r2SCAN ΔSCF on r2SCAN+rVV10 geometries run on Ir(111)-(2×2) with 0.25 ML of O in fcc sites, surface Ir atom (bonded to 9 Ir, and to Al of the adsorbate; 1.2 Å below the adsorbate-free surface's top heavy atom) beside reacted AlMeCl2 (split into AlCl2 (on Ir and O) and CH3 (on O)), coverage 0.98 per nm² (remark: its lab check passed, but had no case like this; other products may be lower) finished: Ir 4f7/2 core-level binding energy relative to E_F (calibrated against one experimental peak) = 60.44 eV, Ir 4f7/2 BE shift from the substrate signal = -0.37 eV, initial-state contribution to the Ir 4f7/2 core-level shift relative to the substrate peak = -0.50 eV, final-state component of the Ir 4f7/2 CLS (referenced to the substrate line) = 0.13 eV